Simulation summary

With LAK on r²SCAN geometries, we obtain for a Zn atom (bonded to 5 O; 2.50 Å from the defect) at interstitial H (charge -1; as a hydroxyl; nearest metals Zn at 2.5 Å, In at 2.7 Å, In at 2.9 Å, Zn at 3.0 Å and In at 3.4 Å) in amorphous InGaZnO4 of low density (5.24 g/cm³) (remark: such values missed their lab check; a learned potential made the glass; the structure isn't a minimum in HSE06; it may ionize in a larger cell; metals trap two of the electrons, and in HSE06 such forms are almost never as stable as charge +1) a QCC C_Q for Zn-67 of -18.6 MHz. With r²SCAN with semicore states, we obtain for a Zn atom (bonded to 4 O at 1.96 to 2.05 Å) in a-InGaZnO (In:Ga:Zn = 1:1:4) (defect-free, melt-quenched sample 3) (remark: such values missed their lab check; a learned potential made the glass) a QCC C_Q for Zn-67 of 19.8 MHz.